HSE03 gives the AlSr (11-20) surface [R-3m] (4.5 Å film) a computed band gap of 0.00 eV.